DFT results

When La5TlSe3S (space group Cm) is calculated with r2SCAN, the density is 6.614 g/cm³, the mean distance to the nearest neighbour is 3.031 Å, the lattice constant a is 13.80 Å, the lattice constant b is 6.156 Å, the lattice constant c is 9.752 Å and the β of the conventional cell is 135.0 °.
We ran r2SCAN on Cd3PbSnSe2Te3 (space group C2) and found that its density is 7.097 g/cm³, its mean distance to the nearest neighbour is 2.943 Å, its lattice constant a is 7.452 Å, its lattice constant b is 21.55 Å, its lattice constant c is 7.441 Å and its β of the conventional cell is 109.5 °.
When SrPb3Sb2O (space group Imm2) is calculated with r2SCAN, the density is 7.936 g/cm³, the mean distance to the nearest neighbour is 2.728 Å, the lattice constant a is 4.790 Å, the lattice constant b is 4.930 Å, the lattice constant c is 17.17 Å and the mean distance from Sr to its nearest neighbour is 2.430 Å.
When Mn2Ni12AlCd (space group I4/mmm) is calculated with r2SCAN, the density is 8.611 g/cm³, the mean distance to the nearest neighbour is 2.484 Å, the lattice constant a is 7.160 Å, the lattice constant c is 7.175 Å, the mean distance from Cd to its 12 nearest neighbours is 2.585 Å and the mean distance from Al to its 12 nearest neighbours is 2.510 Å.
We ran r2SCAN on MgGa2S2Te2 (space group P1) and found that its density is 4.190 g/cm³, its mean distance to the nearest neighbour is 2.417 Å, its lattice constant a is 5.795 Å, its lattice constant b is 5.980 Å, its lattice constant c is 6.756 Å and its mean distance from S to its 3 nearest neighbours is 2.363 Å.
When ordered Ta1.25Nb0.75MnIn (space group I4mm) is calculated with r2SCAN, the density is 11.39 g/cm³, the mean distance to the nearest neighbour is 2.691 Å, the lattice constant a is 5.902 Å, the lattice constant c is 15.59 Å, the mean distance from Nb to its 4 nearest neighbours is 2.619 Å and the mean distance from Ta to its 4 nearest neighbours is 2.602 Å.
When ordered HfTe1.25S0.75 (space group Cm) is calculated with r²SCAN+D3(BJ), the density is 7.109 g/cm³, the mean distance to the nearest neighbour is 2.675 Å, the lattice constant a is 13.25 Å, the lattice constant b is 7.653 Å, the lattice constant c is 6.680 Å and the β of the conventional cell is 92.80 °.
When ordered K2AgAuSe0.5S1.5 (space group Imm2) is calculated with r2SCAN, the density is 5.109 g/cm³, the mean distance to the nearest neighbour is 2.779 Å, the lattice constant a is 4.397 Å, the lattice constant b is 18.46 Å, the lattice constant c is 7.540 Å and the mean distance from S to its 3 nearest neighbours is 2.499 Å.
We ran r2SCAN on IrRu3Pt2Ni2Si8 (space group Cm) and found that its density is 9.739 g/cm³, its mean distance to the nearest neighbour is 2.391 Å, its lattice constant a is 11.71 Å, its lattice constant b is 6.966 Å, its lattice constant c is 5.962 Å and its β of the conventional cell is 120.6 °.
We ran r2SCAN on La6Pd3PtGe4 (space group C2) and found that its density is 7.623 g/cm³, its mean distance to the nearest neighbour is 2.803 Å, its lattice constant a is 6.211 Å, its lattice constant b is 18.51 Å, its lattice constant c is 6.211 Å and its β of the conventional cell is 91.60 °.
When Fe2Co3Pd2 (space group C2/m) is calculated with PBEsol, the density is 9.892 g/cm³, the mean distance to the nearest neighbour is 2.498 Å, the lattice constant a is 8.140 Å, the lattice constant b is 3.634 Å, the lattice constant c is 5.752 Å and the β of the conventional cell is 98.39 °.
When ordered GaSb0.5As0.5 (space group Cmmm) is calculated with HSE06, the density is 5.120 g/cm³, the mean distance to the nearest neighbour is 2.516 Å, the lattice constant c is 4.177 Å and the mean distance from Ga to its 4 nearest neighbours is 2.566 Å.